Within MS-PBEl, cubic YAu2Al in Fm-3m (in the unit cell of ZrAu2Al) is found to have a mean density of states in a window of roughly ±0.2 eV centred on EF of 0.391 states/eV per atom and a Fermi-surface average of vF of 8.312 10⁵ m/s.
trigonal Ga3PSb2 in P3m1 (at a pressure of 0.5 GPa) was studied in DFT (PBEsol), where its mean density of states in a window of roughly ±0.2 eV centred on EF equals 0.048 states/eV per atom.
HfSeTe in P3m1 (at 3 GPa) was studied in LDA (VWN), where its mean density of states in a window of roughly ±0.2 eV centred on EF equals 0.244 states/eV per atom and its Fermi-surface average of vF equals 4.049 10⁵ m/s.
tetragonal HfTiAl2 in P4/mmm (sheared by +3% between the [001] and [110] axes) was studied in DFT (r2SCAN), where its mean density of states in a window of roughly ±0.2 eV centred on EF equals 0.720 states/eV per atom, its Fermi-surface average of vF equals 4.553 10⁵ m/s, its energy relative to the unstrained structure equals 5.697 meV per atom and its shear component of the stress tensor equals 3.494 GPa.
Within vdW-DF, orthorhombic La4RuAu in Cmmm is found to have a mean density of states in a window of roughly ±0.2 eV centred on EF of 1.220 states/eV per atom.
Within AM05, tetragonal BaAg2P2 in I4/mmm is found to have a mean density of states in a window of roughly ±0.2 eV centred on EF of 0.323 states/eV per atom.
cubic TiNi2Sn in Fm-3m was studied in rSCAN, where its mean density of states in a window of roughly ±0.2 eV centred on EF equals 0.611 states/eV per atom and its Fermi-surface average of vF equals 3.369 10⁵ m/s.
cubic La3YO in Pm-3m was studied in SCAN+rVV10, where its mean density of states in a window of roughly ±0.2 eV centred on EF equals 0.764 states/eV per atom.
Within mBEEF, tetragonal SrMgZnGa2 in I-4m2 (+1.5% biaxial strain parallel to (110)) is found to have a mean density of states in a window of roughly ±0.2 eV centred on EF of 0.420 states/eV per atom, an energy relative to the unstrained structure of 2.825 meV per atom and an average of the two in-plane principal stresses (tension taken as positive) of 1.151 GPa.
CaMgZn2Ga in I-4m2 was studied in hybrid DFT (HSE06), where its mean density of states in a window of roughly ±0.2 eV centred on EF equals 0.392 states/eV per atom, its C11 equals 38.74 GPa, its C12 equals 55.96 GPa, its C13 equals 46.59 GPa, its C33 equals 57.36 GPa and its C44 equals 27.38 GPa.
Within OFR2, monoclinic VNi in P21/m (+1.6% axial strain along [010] at fixed cross-section) is found to have a mean density of states in a window of roughly ±0.2 eV centred on EF of 1.232 states/eV per atom, a Fermi-surface average of vF of 2.470 10⁵ m/s, an energy relative to the unstrained structure of 3.238 meV per atom and a longitudinal stress in uniaxial tension (+) or compression (−) of 6.042 GPa.
Within hybrid DFT (HSE06), epsilon-Ni3N is found to have a mean density of states in a window of roughly ±0.2 eV centred on EF of 0.329 states/eV per atom.